First-principles data

r2SCAN on r2SCAN+rVV10 geometries run on HfO2(-111) (monoclinic, fluorinated, F coverage 18.3 nm⁻²), N atom (bonded to 2 C and Sn, and to Hf of the surface; one of 2 alike) of intact adsorbed Sn(NMe2)4, coverage 0.76 per nm² (remark: the surface is metastable, as it has a lower form; a bond of the surface opens) finished: ground-state QTAIM charge of N = -1.25 e, net Bader charge of the core-ionized nitrogen atom, core-hole charge included = -1.19 e, Bader electrons gained by the adsorbate upon core-hole creation (overestimates the charge transfer) = 0.14, spread of initial-state N 1s binding-energy shifts over like sites (maximum minus minimum) = 0.06 eV
r2SCAN on r2SCAN+rVV10 geometries run on clean Al(111) surface, N atom (bonded to 2 C and Hf; one of 2 alike) of intact adsorbed HfCp(NMe2)3, coverage 0.91 per nm² finished: ground-state QTAIM charge of N = -1.28 e, spread of initial-state N 1s binding-energy shifts over like sites (maximum minus minimum) = 0.17 eV
r2SCAN on r2SCAN+rVV10 geometries run on wurtzite ZnO(10-10) hydroxylated to 3.0 terminal and 3.0 bridging OH plus 3.0 adsorbed H2O per nm², N atom (in C6H18N3Sn; bonded to 2 C and Sn; one of 2 alike) of the adsorbed product of the step O-H* + Sn(NMe2)4 → O-Sn(NMe2)3* + HNMe2, coverage 0.75 per nm² (remark: the product may have lower forms) finished: ground-state QTAIM charge of N = -1.29 e, net Bader charge of the core-ionized nitrogen atom, core-hole charge included = -1.20 e, Bader electrons gained by the adsorbate upon core-hole creation (overestimates the charge transfer) = 0.15, spread of initial-state N 1s binding-energy shifts over like sites (maximum minus minimum) = 0.42 eV
r2SCAN on r2SCAN+rVV10 geometries run on pristine (0001) facet of α-phase Al2O3, N atom (bonded to 2 C and Ta, and to Al of the surface; one of 2 alike) of intact adsorbed Ta(NtBu)(NEt2)3, coverage 0.73 per nm² (remark: partly dissociated, with a bond stretched by over 18%) finished: ground-state QTAIM charge of N = -1.45 e, net Bader charge of the core-ionized nitrogen atom, core-hole charge included = -1.29 e, Bader electrons gained by the adsorbate upon core-hole creation (overestimates the charge transfer) = 0.14, spread of initial-state N 1s binding-energy shifts over like sites (maximum minus minimum) = 0.15 eV